Simulation summary

optB88-vdW on rev-vdW-DF2 geometries gives an ordered monolayer of the amine C8H19N (R-NH2 → RNH2*, R = octyl) on bare Co(0001) (4.76 molecules per nm², 1 per cell) (remark: not checked against measurements; uncertain by about 0.2 μB) a spin moment change Δms of the FM slab on coating of -0.4 μB per molecule.